{"formula": "monoclinic MoAgBa2O6(110) slab", "sg": "#12", "case": "top layer half a layer of Ag, then BaO2", "xc": "DFT (r2SCAN)", "work function Φ [eV]": 3.95}
{"formula": "Heusler InPd2Lu(110) slab", "case": "top layer InPd2Lu, then InPd2Lu", "xc": "DFT (r2SCAN)", "work function Φ [eV]": 3.91}
{"formula": "Hf2AlN", "sg": "R-3m", "case": "(10-11) surface, ending in Al over Hf", "xc": "DFT (r2SCAN)", "work function Φ [eV]": 3.91}
{"formula": "orthorhombic Al2Cr(001) slab", "sg": "#62", "case": "top layer Al, then Al", "xc": "DFT (r2SCAN)", "work function Φ [eV]": 4.05}